First-principles data

Crystal & Symmetry & System & Functional & Result \\
\hline
mercury beryllium telluride (HgBeTe2) & I-42d & temperature: 900, carriers: electrons, doping: 19 & AMSET, without screening, in r²SCAN with spin-orbit coupling & thermoelectric power from AMSET for 10¹⁹ electrons/cm³ at 900 K -462 uV/K \\
monoclinic SbAsTe$_3$ & C2/m, no. 12 & - & AMSET without the carriers' screening of phonons (r²SCAN's bands fitted to HSE06's, with spin-orbit coupling) & thermoelectric power from AMSET for 10¹⁹ electrons/cm³ at 900 K -232 uV/K; inverse electron lifetime due to polar phonons in the impurity-free crystal at 900 K 85.6 per ps; relative contribution of polar optical phonons to electron scattering in the pure crystal at 900 K 79 %; electrical conductivity σ calculated with AMSET for 10¹⁹ cm⁻³ electron doping at 900 K 156 S/cm \\
CdAlBiTe & R3m & - & AMSET without the carriers' screening of phonons (r²SCAN's bands fitted to HSE06's, with spin-orbit coupling) & thermoelectric power from AMSET for 10¹⁹ electrons/cm³ at 900 K -91 uV/K; inverse electron lifetime due to polar phonons in the impurity-free crystal at 900 K 22.9 per ps; relative contribution of polar optical phonons to electron scattering in the pure crystal at 900 K 88 % \\
chalcopyrite magnesium germanium arsenide & - & temperature: 900, carriers: electrons, doping: 19 & AMSET, without screening, in r²SCAN with spin-orbit coupling & thermoelectric power from AMSET for 10¹⁹ electrons/cm³ at 900 K -399 uV/K \\
tetragonal Ga$_4$SnSb$_2$Te & I-42m, no. 121 & temperature: 900, carriers: electrons, doping: 19 & AMSET, without screening, in r²SCAN with spin-orbit coupling & thermoelectric power from AMSET for 10¹⁹ electrons/cm³ at 900 K -267 uV/K \\
tetragonal MgCdZn$_2$Te$_4$ & I-42m, no. 121 & - & AMSET without the carriers' screening of phonons (r²SCAN's bands fitted to HSE06's, with spin-orbit coupling) & thermoelectric power from AMSET for 10¹⁹ electrons/cm³ at 900 K -211 uV/K; inverse electron lifetime due to polar phonons in the impurity-free crystal at 900 K 104.4 per ps; relative contribution of polar optical phonons to electron scattering in the pure crystal at 900 K 93 %; electrical conductivity σ calculated with AMSET for 10¹⁹ cm⁻³ electron doping at 900 K 117 S/cm \\
rhombohedral CdAlSbTe & R3m, no. 160 & - & AMSET without the carriers' screening of phonons (r²SCAN's bands fitted to HSE06's, with spin-orbit coupling) & thermoelectric power from AMSET for 10¹⁹ electrons/cm³ at 900 K -226 uV/K; inverse electron lifetime due to polar phonons in the impurity-free crystal at 900 K 51.1 per ps \\
As2Te2S & R-3m & - & AMSET without the carriers' screening of phonons (r²SCAN's bands fitted to HSE06's, with spin-orbit coupling) & thermoelectric power from AMSET for 10¹⁹ electrons/cm³ at 900 K -330 uV/K; inverse electron lifetime due to polar phonons in the impurity-free crystal at 900 K 101.8 per ps; relative contribution of polar optical phonons to electron scattering in the pure crystal at 900 K 86 % \\
tetragonal Bi$_2$CdO$_2$Se$_2$ & P-4m2, no. 115 & temperature: 900, bands: hse06, carriers: electrons, doping: 19 & AMSET without the carriers' screening of phonons (r²SCAN's bands fitted to HSE06's, with spin-orbit coupling) & thermoelectric power from AMSET for 10¹⁹ electrons/cm³ at 900 K -345 uV/K; n-type PF_max at 900 K calculated with AMSET 9.3 μW/(cm K²); n-type PF_max at 900 K (AMSET, best axis) 12.1 μW/(cm K²); ratio of the maximum n-type power factor along the best axis to the worst-axis power factor at the same carrier concentration (AMSET, 900 K) 3.0; peak n-type ZT at 900 K with an assumed lattice thermal conductivity 0.52 \\
tetragonal CuCd$_2$AlTe$_4$ & I-42m, no. 121 & - & AMSET without the carriers' screening of phonons (r²SCAN's bands fitted to HSE06's, with spin-orbit coupling) & thermoelectric power from AMSET for 10¹⁹ electrons/cm³ at 900 K -204 uV/K; inverse electron lifetime due to polar phonons in the impurity-free crystal at 900 K 75.0 per ps; relative contribution of polar optical phonons to electron scattering in the pure crystal at 900 K 90 % \\
monoclinic Cd$_2$Zn$_2$Te$_3$S & C2, no. 5 & - & AMSET without the carriers' screening of phonons (r²SCAN's bands fitted to HSE06's, with spin-orbit coupling) & thermoelectric power from AMSET for 10¹⁹ electrons/cm³ at 900 K -197 uV/K; inverse electron lifetime due to polar phonons in the impurity-free crystal at 900 K 105.9 per ps; relative contribution of polar optical phonons to electron scattering in the pure crystal at 900 K 95 % \\
orthorhombic MgZnTeSe & Pca2$_1$, no. 29 & temperature: 900, bands: hse06, carriers: electrons, doping: 19 & AMSET without the carriers' screening of phonons (r²SCAN's bands fitted to HSE06's, with spin-orbit coupling) & thermoelectric power from AMSET for 10¹⁹ electrons/cm³ at 900 K -217 uV/K; n-type PF_max at 900 K calculated with AMSET 4.9 μW/(cm K²); n-type PF_max at 900 K (AMSET, best axis) 5.2 μW/(cm K²); ratio of the maximum n-type power factor along the best axis to the worst-axis power factor at the same carrier concentration (AMSET, 900 K) 1.1; peak n-type ZT at 900 K with an assumed lattice thermal conductivity 0.34 \\
trigonal Lu$_2$UO$_6$ & P321, no. 150 & temperature: 900, bands: hse06, carriers: electrons, doping: 19 & AMSET without the carriers' screening of phonons (r²SCAN's bands fitted to HSE06's, with spin-orbit coupling) & thermoelectric power from AMSET for 10¹⁹ electrons/cm³ at 900 K -594 uV/K; n-type PF_max at 900 K calculated with AMSET 0.2 μW/(cm K²); n-type PF_max at 900 K (AMSET, best axis) 0.6 μW/(cm K²); ratio of the maximum n-type power factor along the best axis to the worst-axis power factor at the same carrier concentration (AMSET, 900 K) 77.0; peak n-type ZT at 900 K with an assumed lattice thermal conductivity 0.02 \\
rhombohedral ZnInAsTe & R3m, no. 160 & - & AMSET without the carriers' screening of phonons (r²SCAN's bands fitted to HSE06's, with spin-orbit coupling) & thermoelectric power from AMSET for 10¹⁹ electrons/cm³ at 900 K -137 uV/K; inverse electron lifetime due to polar phonons in the impurity-free crystal at 900 K 38.6 per ps; relative contribution of polar optical phonons to electron scattering in the pure crystal at 900 K 92 %; electrical conductivity σ calculated with AMSET for 10¹⁹ cm⁻³ electron doping at 900 K 442 S/cm \\
orthorhombic ordered InAs$_{0.25}$P$_{0.75}$ & Amm2, no. 38 & - & AMSET without the carriers' screening of phonons (r²SCAN's bands fitted to HSE06's, with spin-orbit coupling) & thermoelectric power from AMSET for 10¹⁹ electrons/cm³ at 900 K -138 uV/K; inverse electron lifetime due to polar phonons in the impurity-free crystal at 900 K 33.7 per ps; relative contribution of polar optical phonons to electron scattering in the pure crystal at 900 K 93 %; electrical conductivity σ calculated with AMSET for 10¹⁹ cm⁻³ electron doping at 900 K 497 S/cm \\
BiRhS & P213 & - & AMSET without the carriers' screening of phonons (r²SCAN's bands fitted to HSE06's, with spin-orbit coupling) & thermoelectric power from AMSET for 10¹⁹ electrons/cm³ at 900 K -338 uV/K; inverse electron lifetime due to polar phonons in the impurity-free crystal at 900 K 55.4 per ps; relative contribution of polar optical phonons to electron scattering in the pure crystal at 900 K 85 %; electrical conductivity σ calculated with AMSET for 10¹⁹ cm⁻³ electron doping at 900 K 42 S/cm \\